Calculated properties

GFN1-xTB (tight binding) predicts that orthorhombic Al2GaP3 (Imm2, no. 44) (under 2 GPa pressure) has a mean atomic volume of 21.2 Å³ per atom.
r²SCAN predicts that In4SiO8 (C2/m) has a mass per unit volume of 6.063 g cm⁻³, a mean distance to the closest neighbouring atom of 1.963 Å, a unit-cell edge length b of 3.185 Å, a c of 10.08 Å, a lattice angle β of the conventional cell of 127.4 deg and a ⟨dNN⟩ (Si site, 6-fold coordination) of 1.883 Å.
r2SCAN+D4 predicts that tetragonal InAgAt4 (I-4, no. 82) (+1.6% equibiaxial strain in (001)) has a calculated direct band gap of 1.725 eV.
MS-B86bl predicts that tetragonal Ru4Ca2Sr2SiGe3 (I4mm, no. 107) (+1.6% equibiaxial strain in (001)) has a DOS within ~0.4 eV of EF of 0.383 states/eV per atom.